First-principles data

Task: estimate the GGA-PBEsol result for Nb substituting for Co in CsCl-type CoSi (space group Pm-3m) (1 in 16).
Answer: average DOS within approximately ±0.4 eV of the Fermi level 0.617 states/eV per atom, degree of spin polarisation around E_F -23.23 %, M_tot per cell 7.366 μ_B and largest atomic spin magnetic moment 0.711 μ_B

Task: estimate the GGA-PBEsol result for a Rb dopant on a Ba site (Rb_Ba) (site 2 of 2) in 9R-BaRuO3 (on 1 of 6 sublattice sites).
Answer: average DOS within approximately ±0.4 eV of the Fermi level 0.590 states/eV per atom